{"compound": "B2 NiMn (110) surface", "system": "10.1 Å thick film", "method": "GGA-PBEsol", "average nearest-neighbor distance [Å]": 2.445, "film thickness measured between the outermost atomic centers [Å]": 8.245, "shortest interatomic contact [Å]": 2.376}
{"compound": "AlN (10-10) surface", "system": "16.3 Å thick film", "method": "r2SCAN meta-GGA", "average nearest-neighbor distance [Å]": 1.852, "film thickness measured between the outermost atomic centers [Å]": 14.24, "shortest interatomic contact [Å]": 1.760}